Calculated properties

According to DFT-PBEsol, Co$_{2}$Ga$_{2}$GeSb (space group R3m) has a bulk modulus of 119 GPa.
According to DFT-r2SCAN, CuLi$_{24}$P$_{4}$Zn$_{7}$ (space group P3m1) has a bulk modulus of 42 GPa.
At the DFT-r2SCAN level, NaWO3 (space group Im-3) shows a bulk modulus of 157 GPa.
At the r²SCAN+rVV10 level, HgSe$_{4}$Ta$_{28}$Te$_{4}$ (space group P$\bar{4}$2m) shows a bulk modulus of 46 GPa.
At the DFT-r2SCAN level, AsOSmZn (space group P4/nmm) shows a bulk modulus of 81 GPa.
At the DFT-r2SCAN level, La$_{3}$O$_{11}$Pd$_{3}$ (space group Pn$\bar{3}$) shows a bulk modulus of 154 GPa.
At the DFT-r2SCAN level, α-P$_{2}$Zn$_{3}$ (space group P4$_{2}$/nmc) shows a bulk modulus of 74 GPa.
At the r²SCAN+U level, CrGaMoO$_{6}$ (space group P4$_{2}$nm) shows a bulk modulus of 222 GPa.
According to DFT-r2SCAN, NbIr3 (space group Pm-3m) has a bulk modulus of 339 GPa.
At the DFT-r2SCAN level, La2PF2 (space group P-3m1) shows a bulk modulus of 86 GPa.
According to DFT-r2SCAN, AlCuY (space group P$\bar{6}$2m) has a bulk modulus of 88 GPa.
According to r²SCAN+U, Li2Ni3O2F4 (space group C2/m) has a bulk modulus of 92 GPa.
At the DFT-r2SCAN level, Maddrell's salt (NaO$_{3}$P) (space group P2$_{1}$/c) shows a bulk modulus of 48 GPa.
At the DFT-r2SCAN level, C$_{6}$Hf$_{5}$Nb$_{4}$ (space group C2/m) shows a bulk modulus of 210 GPa.
According to r²SCAN+rVV10, Bi4In2S9 (space group P-3c1) has a bulk modulus of 73 GPa.
At the DFT-PBEsol level, Ir$_{2}$Nb$_{3}$Pt$_{6}$W (space group Pmm2) shows a bulk modulus of 296 GPa.
At the r²SCAN+rVV10 level, ordered IrAs$_{0.5}$P$_{1.5}$ (space group P2$_{1}$) shows a bulk modulus of 201 GPa.
According to r²SCAN+rVV10, GdGe₁₆PTe₃₀ (space group #1) has a bulk modulus of 19 GPa.
At the DFT-r2SCAN level, N$_{17}$Ti$_{16}$ (space group P$\bar{6}$m2) shows a bulk modulus of 292 GPa.
At the r²SCAN+rVV10 level, BrGe$_{7}$Sc$_{6}$ (space group Cmcm) shows a bulk modulus of 71 GPa.
At the DFT-r2SCAN level, MnN$_{3}$Th$_{2}$ (space group Immm) shows a bulk modulus of 203 GPa.
According to DFT-r2SCAN, KMg$_{4}$P$_{3}$ (space group Cmcm) has a bulk modulus of 50 GPa.
According to DFT-r2SCAN, Ba$_{2}$Ca$_{3}$N$_{6}$Si$_{2}$ (space group C2/m) has a bulk modulus of 87 GPa.
At the DFT-r2SCAN level, AlGeKO$_{4}$ (space group P2$_{1}$) shows a bulk modulus of 47 GPa.